Simulation summary

* La2PI [R-3m]: phonons alone in r2SCAN, at 300 K r2SCAN electron mean free path at room temperature 9.5 nm
* LiNi2Si [Fm-3m, cubic]: phonons alone in r2SCAN, at 300 K r2SCAN electron mean free path at room temperature 13.7 nm
* LiMgNiIn [F-43m, cubic]: phonons alone in r2SCAN, at 300 K r2SCAN electron mean free path at room temperature 16.7 nm
* SrCu2Ga2 [I4/mmm]: phonons alone in r2SCAN, at 300 K r2SCAN electron mean free path at room temperature 7.2 nm